Computed values

Compound & Space group & Functional & Enthalpy of formation [eV per atom] \\
\hline
InGaMgO4 (indium gallium magnesium oxide) & R3m & r2SCAN & -2.25 \\
MgLiCuSiSTe3 & P1 & LDA & -0.54 \\
TaW2Ru & Fm-3m & PET-MAD-S 1.6 (machine-learned potential) & 0.10 \\
LiZr3O6 & Cm & SevenNet-l3i5 (machine-learned potential) & -3.00 \\